Calculated properties

DFT-LDA gives In2Al2As2PSb [Cm] (remark: doubtful: the gap is so narrow that the bands may be crossed or inverted) a calculated band gap E_g of 0.05 eV.
HISS gives a (100) slab of tetragonal HfNi2Si2 [P4/nmm] (slab thickness = 7.4 Å) a calculated band gap E_g of 0.00 eV.
mTASK gives tetragonal Zr2AuAg [I4/mmm] a calculated band gap E_g of 0.00 eV.
r²SCAN predicts that tetragonal CaFeCoC2 [I-4m2] has a calculated band gap E_g of 0.00 eV.